Calculated properties

[ωB97M-V//r2SCAN+rVV10] amorphous SiO2 with 4.1 OH per nm², reaction [C4H9O3P]H* + Hf(NMe2)4 → [C4H9O3P]Hf(NMe2)3* + HNMe2 (Hf(NMe2)4 = tetrakis(dimethylamido)hafnium) at a full inhibitor layer of butylphosphonic acid (bound by BuPO3H2 + OH* → PC4H10O3* + H2O; 3.4 per nm²), 1.45 nm² cell (remark: not checked against measurements; one patch of a glass that a learned potential made; the slab has a lower form; the top may be a constrained point on the way into the layer): saddle-point energy relative to the isolated reactants = -0.77 eV